formula & space group & system & method & result & expt. \\
\hline
Fr2LiNaSe2 & P-4m2, #115 & - & GGA-PBEsol & E_onset (α = 10 μm⁻¹) 3.119 eV; optical reflectance for 589 nm light 20.15 %; refractive index n (λ = 589 nm) 2.616; extinction coefficient at 589 nm 0.169; refractive index n (λ = 193 nm) 1.364; extinction coefficient at 193 nm 1.427 & - \\
cubic F6K3Sc & Fm-3m, #225 & - & DD-PBE0 & E_onset (α = 10 μm⁻¹) 12.71 eV; optical reflectance for 589 nm light 2.011 %; refractive index n (λ = 589 nm) 1.331; extinction coefficient at 589 nm 0.000; refractive index n (λ = 193 nm) 1.365; extinction coefficient at 193 nm 0.000 & - \\
silicon carbide & P3m1, #156 & [11-20]–[0001] shear strain: +2.25% & mBJ & E_onset (α = 10 μm⁻¹) 5.567 eV; optical reflectance for 589 nm light 18.65 %; refractive index n (λ = 589 nm) 2.521; extinction coefficient at 589 nm 0.000; refractive index n (λ = 193 nm) 3.818; extinction coefficient at 193 nm 0.725 & unstrained SiC (4H, P63mc): refractive index 2.698 (at 498 nm) \\
SrCrO4 & Pnma & - & HSE & E_onset (α = 10 μm⁻¹) 4.150 eV; optical reflectance for 589 nm light 13.31 %; refractive index n (λ = 589 nm) 2.149; extinction coefficient at 589 nm 0.000; refractive index n (λ = 193 nm) 2.335; extinction coefficient at 193 nm 1.171 & SrCrO4 (P21/c): refractive index 2.01 \\
Cu2Se3Si & Cc, #9 & +3% isotropic strain within the (100) plane & HSE & E_onset (α = 10 μm⁻¹) 1.737 eV; optical reflectance for 589 nm light 30.95 %; refractive index n (λ = 589 nm) 3.234; extinction coefficient at 589 nm 0.898; refractive index n (λ = 193 nm) 2.413; extinction coefficient at 193 nm 1.394 & - \\
Sb4S2Se3Te & Pm & - & r²SCAN+D3(BJ) & E_onset (α = 10 μm⁻¹) 1.267 eV; optical reflectance for 589 nm light 55.70 %; refractive index n (λ = 589 nm) 5.232; extinction coefficient at 589 nm 2.899; extinction coefficient at 193 nm 1.766 & - \\
HfLaO6Sb & P312, #149 & +0.5% isotropic strain within the (11-20) plane & PBEsol0 & E_onset (α = 10 μm⁻¹) 6.613 eV; optical reflectance for 589 nm light 8.992 %; refractive index n (λ = 589 nm) 1.857; extinction coefficient at 589 nm 0.000; refractive index n (λ = 193 nm) 2.336; extinction coefficient at 193 nm 0.059 & - \\
pyrochlore bismuth stannate & - & under uniaxial strain of +2% in the [110] direction, other dimensions fixed & HSE & E_onset (α = 10 μm⁻¹) 4.623 eV; optical reflectance for 589 nm light 15.55 %; refractive index n (λ = 589 nm) 2.302; extinction coefficient at 589 nm 0.000; refractive index n (λ = 193 nm) 2.657; extinction coefficient at 193 nm 1.454 & - \\
Ga2Al3B3N8 & P-6m2 & - & v2-sregTM & E_onset (α = 10 μm⁻¹) 3.254 eV; optical reflectance for 589 nm light 15.40 %; refractive index n (λ = 589 nm) 2.291; extinction coefficient at 589 nm 0.038; refractive index n (λ = 193 nm) 1.715; extinction coefficient at 193 nm 1.203 & - \\
In3Ga4AlN8 & Pm & - & TASK & E_onset (α = 10 μm⁻¹) 3.596 eV; optical reflectance for 589 nm light 17.75 %; refractive index n (λ = 589 nm) 2.443; extinction coefficient at 589 nm 0.162; refractive index n (λ = 193 nm) 2.427; extinction coefficient at 193 nm 0.963 & - \\
CdCu2Se2SiTe2 & C2, #5 & lattice parameters set to Cu2CdSiS2Te2 values & GGA-PBEsol & E_onset (α = 10 μm⁻¹) 1.755 eV; optical reflectance for 589 nm light 36.31 %; refractive index n (λ = 589 nm) 3.798; extinction coefficient at 589 nm 0.912; refractive index n (λ = 193 nm) 1.767; extinction coefficient at 193 nm 2.253 & - \\
AlAuSe4Sn & I-4, #82 & - & r²SCAN & E_onset (α = 10 μm⁻¹) 1.698 eV; optical reflectance for 589 nm light 24.87 %; refractive index n (λ = 589 nm) 2.664; extinction coefficient at 589 nm 0.871; refractive index n (λ = 193 nm) 2.169; extinction coefficient at 193 nm 1.708 & - \\
montroydite (mercuric oxide) & Pnma, #62 & under uniaxial strain of -2.4% in the [010] direction & rev-vdW-DF2 & E_onset (α = 10 μm⁻¹) 2.425 eV; optical reflectance for 589 nm light 24.14 %; refractive index n (λ = 589 nm) 2.907; extinction coefficient at 589 nm 0.253; refractive index n (λ = 193 nm) 2.006; extinction coefficient at 193 nm 1.252 & unstrained HgO (montroydite, Pnma): refractive index 2.5 (at 589 nm) \\
lead titanate & R3c, #161 & - & GGA-PBEsol & E_onset (α = 10 μm⁻¹) 3.118 eV; optical reflectance for 589 nm light 25.25 %; refractive index n (λ = 589 nm) 3.020; extinction coefficient at 589 nm 0.003; refractive index n (λ = 193 nm) 2.515; extinction coefficient at 193 nm 2.071 & PbTiO3 (P4mm): refractive index 2.6977 (at 589 nm) \\
MnSn3O8 & R-3m & - & rev-vdW-DF2 & E_onset (α = 10 μm⁻¹) 2.258 eV; optical reflectance for 589 nm light 23.83 %; refractive index n (λ = 589 nm) 2.850; extinction coefficient at 589 nm 0.381; refractive index n (λ = 193 nm) 1.564; extinction coefficient at 193 nm 0.870 & - \\
gamma-silicon nitride & - & +1.5% isotropic strain within the (111) plane & HSE & E_onset (α = 10 μm⁻¹) 7.116 eV; optical reflectance for 589 nm light 13.32 %; refractive index n (λ = 589 nm) 2.149; extinction coefficient at 589 nm 0.000; refractive index n (λ = 193 nm) 2.546; extinction coefficient at 193 nm 0.046 & unstrained Si3N4 (α, P31c): refractive index 2.1 (single crystal) \\